{"formula": "α-quartz SiO2", "sg": "P3221", "case": "Mg on Si's site next to interstitial K, charge 0, spin 1/2, about C1 symmetry, nucleus: O with 2 Si at 1.62 Å, 2.54 Å from the atom with the most spin", "xc": "HSE06", "remark": "HSE06, which gave the structure, may spread the hole too far", "smallest-magnitude principal value of the ¹⁷O hyperfine tensor [MHz]": 0.18, "¹⁷O HFC principal value A_ii (second largest in magnitude) [MHz]": 0.27, "¹⁷O principal hyperfine coupling constant (largest in magnitude) [MHz]": -22.3, "core spin-polarisation contribution to A_iso(¹⁷O) [MHz]": 6.01}
{"formula": "Re-doped 2H-MoTe2 (P63/mmc, 12.5% of Mo sites substituted, 1.6×10²¹ cm⁻³)", "case": "no SOC, bulk layered, periodic neutral dopants at the undoped r2SCAN+rVV10 lattice constants, mm2 site", "xc": "LAK on r²SCAN+rVV10 geometries", "remark": "not checked against measurements; another form is close in energy, and other methods may prefer it; other states lie between the host-like edges", "calculated dopant-induced band-gap change ΔE_g between host-derived band edges [eV]": -0.020}